DFT results

crystal	space group	case	theory	density of states within about 0.4 eV of the Fermi level [states/eV per atom]
YAl4Sn	F-43m	neutral Y-on-Sn antisite, 48-atom cell	r²SCAN	0.519